r2SCAN+rVV10 with independent particles and HSE06's gap, at 589 nm predicts that CaNb2O4 [Pbcm] has a Δn at 589 nm (for hν < direct Eg) of 1.270 and a refractive index at 589 nm (for photon energies below the direct gap) of 3.10.
r2SCAN gives MgScCrS4 [Imma, orthorhombic] a cell volume per atom of 20 A^3/atom.
r2SCAN predicts that Rb6CaF8 [Fm-3m, cubic] has a cell volume per atom of 23 A^3/atom.
a learned potential, on a structure that the potential relaxed and DFT didn't gives ordered IrSn0.5Ge0.5 [Pmn21, orthorhombic] a MLIP-relaxed volume (no DFT relaxation) of 16.97 A^3/atom, a MLFF formation energy E_form of the MLFF-optimised structure without DFT re-optimisation of -0.251 eV/atom and a ΔE_MLIP vs. competing phases (MLIP-relaxed, not DFT-relaxed) of 78 meV/atom.